Mo deposition on an Mo(110) substrate by thermal ALD with sequential exposures to MoBr4 and then SiH4, doses: 10 Pa for 2 s then 100 Pa for 10 s, with 5 s purges
functional: a mean-field microkinetic model on r2SCAN+rVV10//rev-vdW-DF2 (worse than guessing on published processes)
remark: this model missed its lab check; some by-products' volatility is assumed; self-limited growth, with solid Mo5Si3 favoured
net Mo deposition per ALD cycle at 300 °C: 8.0 atoms/nm²